r2SCAN run on Ag1 Bi1 Pd5 (space group P4/mmm) finished: interband ε_2 averaged over 800–2500 nm = 34
r2SCAN run on Lu3 Pt1 (space group Pnma) finished: nearest-neighbour Lu–Pt distance = 2.74 Å
r2SCAN run on Ga1 Sc4 Zn1 (space group P2_1/m) finished: Zn-site V_zz = -2.71 ×10²¹ V/m², EFG asymmetry parameter η at the Zn site = 0.72, Zn quadrupolar coupling magnitude = 7.98 MHz, max. NQR freq. (Zn) = 2.21 MHz, Ga-site V_zz = -3.02 ×10²¹ V/m², EFG asymmetry parameter η at the Ga site = 0.96
r2SCAN run on Bi1 Cu1 S3 (space group Pnma) finished: rigidity modulus = 21.4 GPa, Young's modulus (Y) = 54.8 GPa, negative ratio of transverse to axial strain = 0.28, ρ = 5.40 g/cm^3, bulk modulus −V(∂P/∂V) = 38.9 GPa, universal anisotropy index A^U = 1.5
r2SCAN shifted to the HSE06 gap run on YBeF5 (space group C2/c) finished: real part of the refractive index for E ∥ b at 589 nm = 1.37, 589 nm refractive index for polarization 30° off the c-axis = 1.38, index of refraction at 589 nm along a principal axis tilted 58° from a = 1.39
r2SCAN run on In3 Mg3 Ni2 Pd1 (space group P-62m) finished: position of the reflectivity dip = 580 nm, reflectance at the dip minimum = 52 %
r2SCAN run on C1 La6 Pt3 (space group P2_1/c) finished: density of states at the Fermi energy = 0.85 per eV per atom
r2SCAN run on Ag1 Ca2 Ir1 O6 (space group P1) finished: C24 = 21.5 GPa, C25 = -4.9 GPa, C26 = 0.4 GPa, C34 = 23.4 GPa, C35 = 7.3 GPa, C36 = 0.7 GPa
r2SCAN run on Ag1 Ga1 Pd2 (space group P4/mmm) finished: C11 = 198 GPa, C12 = 109 GPa, C13 = 129 GPa, C33 = 174 GPa, C44 = 67.7 GPa, C66 = 44.4 GPa
r2SCAN+U shifted to the HSE06 gap run on Fe4O5 (space group Cmcm) finished: calculated absorption onset relative to the band gap = 0.00 eV, photon energy at which the direct absorption coefficient reaches 10 μm⁻¹ = 1.73 eV, α_dir(589 nm) = 8.4 per μm, photovoltaic efficiency limit of a 0.5 μm film from direct optical transitions = 32.3 %
r2SCAN run on Ru1 Si1 Ta1 (space group P-62m) finished: imaginary part of the interband dielectric function at 0.5 eV = 49, imaginary part of the interband dielectric function at 0.75 eV = 53, imaginary part of the interband dielectric function at 1 eV = 28, imaginary part of the interband dielectric function at 1.25 eV = 29, imaginary part of the interband dielectric function at 1.5 eV = 23, imaginary part of the interband dielectric function at 2 eV = 28
r2SCAN run on Ir1 Ta4 W3 (space group Pmmm) finished: C11 = 404 GPa, C12 = 201 GPa, C13 = 193 GPa, C22 = 406 GPa, C23 = 198 GPa, C33 = 420 GPa
r2SCAN+U run on Ba3PuO6 (space group P21/c) finished: volume per atom = 18.3 Å3/atom
r2SCAN run on Mg7Ga (space group I4/mmm) finished: calculated bandgap energy = 0.00 eV
r2SCAN run on Ba1 Cu1 O7 P2 (space group P-1) finished: C44 = 28.7 GPa, C55 = 28.7 GPa, C66 = 20.1 GPa, C14 = -2.9 GPa, C15 = 0.2 GPa, C16 = 5.7 GPa
r2SCAN run on Ir1 Nb6 Ti12 (space group R-3) finished: average Bader charge of Ti = 0.67 e, average Bader charge of Nb = -0.93 e, average Bader charge of Ir = -2.42 e
r2SCAN run on Cr1 Mo4 W5 (space group P4/mmm) finished: resistivity–mean free path product along the worst axis = 10.1 ×10⁻¹⁶ Ω m²
r2SCAN+SOC run on Cl7 Mg2 Tl3 (space group Cmmm) finished: energy separation of the spin-split valence bands = 0.00 meV, coefficient α of the SOC-induced valence-band spin splitting = 0.00 eV Å, conduction band spin-splitting energy = 0.00 meV, linear spin-splitting coefficient of the conduction band = 0.00 eV Å
r2SCAN run on Ag1 Ca2 Pd4 Sn3 (space group P-4m2) finished: reflectivity at 450 nm = 46 %, reflectivity at 550 nm = 61 %, reflectivity at 633 nm = 69 %, reflectivity at 650 nm = 70 %
r2SCAN+rVV10 run on Ge3 Se1 Te4 Y8 (space group R-3m) finished: average Bader volume of Y = 16.6 Å^3, average Bader volume of Ge = 35.4 Å^3, average Bader volume of Te = 40.4 Å^3, average Bader volume of Se = 33.0 Å^3
r2SCAN+U run on Cl11 K1 Ti4 (space group P1) finished: average electron effective mass = 2.70 m_0
r2SCAN run on K1 Li1 O3 Pb1 (space group P2_1/m) finished: average electron effective mass = 0.49 m_0
r2SCAN run on N1 Pt1 Ti3 (space group Pm-3m) finished: bulk modulus B = 217 GPa
r2SCAN+U run on Al4 O9 V2 (space group P-3c1) finished: ρ = 4.31 g/cm^3
r2SCAN run on B2 Co5 Zr1 (space group Immm) finished: rigidity modulus = 98.0 GPa, Young's modulus (Y) = 255 GPa, negative ratio of transverse to axial strain = 0.30, ρ = 7.98 g/cm^3, bulk modulus −V(∂P/∂V) = 210 GPa, universal anisotropy index A^U = 2.1
r2SCAN+U run on Cl8 Na2 Pb1 Pu1 (space group P2/m) finished: volume per atom = 29.4 Å3/atom
r2SCAN run on BaMgZnAl2 (space group Imm2) finished: density of states at the Fermi energy = 0.42 per eV per atom
r2SCAN+U run on Sr2NiTaO6 (space group I4/m) finished: Pugh's ratio B/G = 2.02, longitudinal acoustic velocity = 6.13 km/s, transverse speed of sound = 3.35 km/s, Debye-averaged speed of sound = 3.73 km/s, Θ_D = 485 K, minimum lattice thermal conductivity = 1.4 W m-1 K-1
r2SCAN run on ordered Sc3PTe1.5Se0.5 (space group C2/m) finished: CIELAB lightness = 61, CIELAB a* (+ red, − green) = 4, b* (CIELAB color) = 1, colour coordinate C* (CIELAB) = 4
r2SCAN+rVV10 shifted to the HSE06 gap run on Ac2 Ce1 K3 S6 (space group C2/m) finished: n_∞ = 1.96, ε_inf = 3.82, index of refraction at 589 nm = 2.00, birefringence in the long-wavelength limit = 0.084, optical birefringence at 589 nm = 0.095, V_d = 29
r2SCAN+rVV10 run on AlH2P3O10·2H2O (space group P2/c) finished: hole density-of-states effective mass = 6.1 m_0, VB effective density of states at 300 K = 3.8e+20 cm⁻³, energy offset between the first and second valence bands = 0.03 eV
r2SCAN run on monoclinic LiVO3 (space group C2/c) finished: V 3d orbital occupancy per atom = 2.9, V 3d-band center vs. VBM (occupied states) = -2.99 eV, O 2p orbital occupancy per atom = 4.8, O 2p-band center vs. VBM (occupied states) = -1.99 eV